Calculated properties

With r²SCAN, we obtain for a substitutional K impurity at the Al site in TiAl3 (#139) (most stable of the symmetry-inequivalent sites, chemical-potential limits from the pure elements or the onset of spontaneous vacancies, other compounds neglected) (remark: not checked against measurements) a dissolution energy of K from bulk K (Ti-rich) of 4.39 eV and a dissolution energy of K from bulk K (Al-rich) of 4.97 eV.
With optB86b-vdW on r2SCAN geometries, we obtain for a substitutional Ir impurity at the Pd site in Pd2Si (#189) (energetically preferred site among the inequivalent ones) (remark: not checked against measurements) a heat of solution of iridium (references: bulk Ir and bulk Pd) of 0.32 eV.
Calculations on an Zn atom inserted into amorphous Cu50Zr50 (atom relaxed after insertion at the largest voids, unweighted mean over sites) with RPBE on r2SCAN geometries (remark: not checked against measurements; a learned potential made the glass) yield a solution energy with bulk zinc as the reference state of 0.03 eV.
With optB86b-vdW on r2SCAN geometries, we obtain for a substitutional Mn impurity at the Si site in RhSi (#62) (remark: not checked against measurements) a heat of solution of manganese (references: bulk Mn and bulk Si) of 2.44 eV.